{"formula": "trigonal MgCaSrH₆", "sg": "No. 156", "xc": "HSE06", "calculated band gap Eg [eV]": 3.3}
{"formula": "Hf6CoGa2", "sg": "P-62m", "case": "at 4 GPa", "xc": "rSCAN", "calculated band gap Eg [eV]": 0.0}
{"formula": "Mo2Ru5", "sg": "R-3m", "xc": "r²SCAN", "calculated band gap Eg [eV]": 0.0}
{"formula": "monoclinic TiMgP₂O₈", "sg": "No. 12", "xc": "HSE06", "calculated band gap Eg [eV]": 3.7}
{"formula": "tetragonal NiMoNb₂", "sg": "No. 123", "xc": "r²SCAN", "calculated band gap Eg [eV]": 0.0}
{"formula": "6H-ZnS", "sg": "No. 186", "xc": "mBEEF", "calculated band gap Eg [eV]": 3.0, "measured": "band gap = 3.84 eV (6H)"}
{"formula": "tetragonal InFeSc₂", "sg": "No. 123", "xc": "HSE06", "calculated band gap Eg [eV]": 0.0}
{"formula": "Ni5Cu", "sg": "P4/mmm", "xc": "LDA", "calculated band gap Eg [eV]": 0.0}